{"formula": "dissociation of adsorbed Si2H6 into adsorbed SiH3SiH2 and adsorbed H on the Si-terminated (111) surface of CoSi2 precovered with 2.7 cyclopentadienyl (Cp) per nm²", "case": "1.49 nm² surface supercell", "xc": "rev-vdW-DF2", "remark": "the barrier may be far too high, as the path may not begin at the reactant's lowest pose; the layer rearranges into a higher form than its reference, and a lower one may exist; the search may have missed a lower arrangement of the layer; DFT didn't follow the whole path", "Si-H distance in the transition state (breaking bond) [Å]": 1.53, "magnitude of the transition state's imaginary frequency (rigid slab) [cm-1]": 35, "net Bader charge on the adsorbate in the transition state [e]": -0.01, "zero-point correction to the forward barrier [eV]": -0.03}